Simulation summary

transition-state theory on r2SCAN+rVV10 (no better than guessing on published processes) gives the initial uptake of bis(ethylcyclopentadienyl)ruthenium after the inhibitor diethyl sulfide (100 Pa; a layer with a one-molecule gap in each cell wherever it stays) on bare Cu(111) versus methylated amorphous SiO2 (a model of SiOCH), with 2.8 Si-CH3 and 1.4 OH per nm² (precursor at 10 Pa) (remark: this method missed its lab check on sticking probabilities; first steps on ideal surfaces, not a film's selectivity; one patch of a glass that a learned potential made; the slab may have a lower form; this approach missed its lab check on selectivity; uptake on Cu(111) is rough; uptake on SiOCH may be too high) a log10 of the uptake rate ratio of Cu(111) to SiOCH at 250 °C of 12.6 and a log10 of the uptake rate ratio of Cu(111) to SiOCH at 350 °C of 12.6.